Computed values

Compound & Symmetry & Functional & Result \\
\hline
Na3H5Se4O16 & P-1 & r2SCAN & bulk modulus 25 GPa \\
Ba2YRhO6 & Fm-3m & r2SCAN & reflectance (450 nm) 11 %; reflectance (550 nm) 9 %; reflectance (633 nm) 28 %; reflectance (650 nm) 29 % \\
RbK2IF8 & #119 & r2SCAN & hole mass (in the ab plane) 7.7 m_e \\
Sr-Ir-Cu-Ga compound Sr2IrCu3Ga4 & #115 & r2SCAN & states at the Fermi level per eV per atom of its element (Sr 4d) 0.45; states at the Fermi level per eV per atom of its element (Ir 5d) 0.70; states at the Fermi level per eV per atom of its element (Cu 3d) 0.13; states at the Fermi level per eV per atom of its element (Ga 4s) 0.050; states at the Fermi level per eV per atom of its element (Ga 4p) 0.51 \\